Q: What does r2SCAN give for Al5As3Se3 (space group Pmm2) (remark: doubtful)?
A: The electron effective mass is 0.34 m₀.

Q: What does HSE06 give for Al5Cu2Ni2Rh (space group P4mm, no. 99) (+0.5% biaxial strain in the (001) plane)?
A: The theoretical band gap is 0.00 eV.

Q: What does HSE06 give for Mo2VSn2Te10 (space group P-3m1, no. 164)?
A: The total magnetic moment per atom is 0.08 Bohr magnetons per atom.

Q: What does r2SCAN+rVV10 give for HfSnPt2S8 (space group P2/m)?
A: The atomic volume is 20.9 Å³/atom.

Task: estimate the LDA result for Cu3Ni2 (space group Immm, no. 71).
Answer: theoretical band gap 0.00 eV

Task: estimate the PBEsol result for Co3Y (space group R-3m, no. 166) (+1.6% uniaxial strain along [0001]).
Answer: lattice parameter a 4.876 Å, lattice parameter c 24.43 Å, mass per unit volume 7.895 g/cm3, mean NN distance 2.522 Å, shortest Co–neighbor distance in the first coordination shell 2.409 Å and largest Co–ligand distance in the first coordination shell 2.526 Å
Experiment gives unstrained Co3Y (PuNi3 type, R-3m) a = 5.004, c = 24.36 Å (powder, Debye-Scherrer X-ray diffraction).

Q: What does MACE-MPA-0+D3(BJ) (machine-learned potential) give for C4H9PO4Se (space group Pc)?
A: The atomic volume is 11.8 Å³/atom.

Q: What does HSE06 give for Sn3Ag2Ba (space group P6/mmm, no. 191) (remark: without LO-TO splitting)?
A: The ω_max(Γ) is 157 cm-1.